Calculated properties

We ran HSE06 ΔSCF on r2SCAN+rVV10 geometries on Si(100)-(2×1) with every dimer capped by one NH₂ and one H, the NH₂ groups aligned on one side of the row and found that its core-level Si 2p3/2 binding energy (interior line, about 6 Å deep, from the vacuum level, calibrated to one measured line) is 103.36 eV.